DFT results

Al6MnSi2 (space group P-62m), (10-10)-oriented surface, 11.8 Å film | DFT-r2SCAN | work function Φ 3.7 eV
Ru3Ir (space group P-6m2), (11-20) surface, 8.1 Å film | r²SCAN+SOC | work function Φ 4.5 eV
Ga4LaNiRu2 (space group R-3m), (10-10)-oriented surface, 3.6 Å film | DFT-r2SCAN | work function Φ 3.9 eV
CoCu (space group R-3m), (10-11)-oriented surface, 8.5 Å film | DFT-HSE06 (remark: doubtful) | work function Φ 4.4 eV
ScCuIn (space group P63/mmc), (11-20) surface, 6.7 Å film | r²SCAN+SOC | work function Φ 4.3 eV
Ag2Ca3 (space group P4/mbm), (101)-oriented surface, 11.4 Å film | DFT-r2SCAN | work function Φ 2.9 eV
ZrIrAs (space group P-62m), (10-10) surface, 22.7 Å film | DFT-HSE06 | work function Φ 3.6 eV
CoGe2Ir (space group Fm-3m), (110)-oriented surface, 8.5 Å film | DFT (LDA) | work function Φ 5.0 eV
MoNb2W (space group Fm-3m), (110)-oriented surface, 4.5 Å film | DFT-PBEsol | work function Φ 4.5 eV
Au4SnY (space group P4/mmm), (110)-oriented surface, 10.3 Å film | DFT-r2SCAN | work function Φ 4.1 eV
InAu2Sb (space group R-3m), (11-20) surface, 10.4 Å film | r²SCAN+SOC | work function Φ 4.6 eV
YPdZn (space group P-62m), (10-10) surface, 6.2 Å film | WC | work function Φ 2.7 eV
Ag5SF4 (space group I4/m), (100) surface, 7.8 Å film | OFR2 | work function Φ 5.6 eV
Rb2NaP (space group P63/mmc), (10-10) surface, 18.2 Å film | vdW-DF2 | work function Φ 2.7 eV
MoNbS3Se (space group Pm), 2D slab, 1 layer | DFT-r2SCAN (remark: doubtful) | work function Φ 6.0 eV
LaPtPdIn (space group P63mc), (10-10) surface, 8.0 Å film | DFT-PBEsol | work function Φ 3.5 eV